Computed values

* free-standing (010) slab of polar orthorhombic (Pca21) HfO$_2$ with 2 cation layers, polar axis c, with 2 × (O replaced by 2 F) on each face per 26 Å² cell: PBEsol on r2SCAN+rVV10 geometries (remark: not checked against measurements; the film left that phase as it relaxed, and what it became depends on the search) surface excess energy per unit area, averaged over the top and bottom surfaces and referenced to the crystal and free HF and H$_2$O at 0 K -1.343 J/m², relative energy (references: monoclinic P21/c bulk, free HF and free H$_2$O, 0 K) -1043.2 meV per cation, energy of the exchange reaction between the bare film and HF, evolving H$_2$O, per O replaced by 2 F (negative if exothermic) -2.576 eV, size of the vacuum-level shift from one face to the other 0.00 eV
* free-standing (011) slab of polar orthorhombic (Pca21) Hf$_{0.5}$Zr$_{0.5}$O$_2$ with 8 cation layers, polar axis c, Hf and Zr in alternate planes, with 5 H2O taken up on each face per 37 Å² cell: PBEsol on r2SCAN+rVV10 geometries (remark: not checked against measurements; includes the effect of the field from its faces' net charge) slab energy in excess of the bulk crystal and free H$_2$O at 0 K, divided by the total area of both surfaces -0.754 J/m², energy with respect to the bulk monoclinic (P21/c) phase and isolated H$_2$O at 0 K -165.2 meV per cation
* free-standing (111) slab of polar orthorhombic (Pca21) ZrO$_2$ with 5 cation layers, polar axis c, 1×2 cell, with 1 × (OH⁻ added on the positive face and H⁺ added on the negative face) per 92 Å² cell: one-shot HSE06 on r2SCAN+rVV10 orbitals and geometries (remark: not checked against measurements; includes the effect of the field from its faces' net charge) slab energy in excess of the bulk crystal and free H$_2$O at 0 K, divided by the total area of both surfaces 1.053 J/m², energy with respect to the bulk monoclinic (P21/c) phase and isolated H$_2$O at 0 K 363.2 meV per cation, formation energy per pair of surface charges from the clean film and H$_2$O (negative when energetically favoured) -2.196 eV
* wurtzite GaN (0001) slab model (space group P63mc, 2 cation layers, no substrate), 2×2 cell, with 1 × (N³⁻ added on the positive face and N³⁻ taken off on the negative face) per 35 Å² cell, faces named by its polarization as cut: r2SCAN on r2SCAN+rVV10 geometries (remark: not checked against measurements; the film left that phase as it relaxed, and what it became depends on the search; the phase may yet survive in DFT) surface excess energy per unit area relative to the parent crystal, averaged over both sides 2.359 J/m², E − E$_{bulk}$(wurtzite, P63mc) 1293.2 meV per cation, vacuum level of the positively polarized surface relative to the negatively polarized surface -0.43 eV